At the ωB97M-V without VV10//ωB97X-D3(BJ) level, gaseous CrOBr (name: bromooxochromium) shows a dipole moment of 2.30 D. According to ωB97M-V//ωB97X-D3(BJ), the gas-phase dissociative electron attachment e⁻ + IrCp(CO)(NMe3) → IrCp(CO)⁻ + NMe3 (remark: not checked against measurements) has a thermochemical threshold energy at 0 K of 0.21 eV.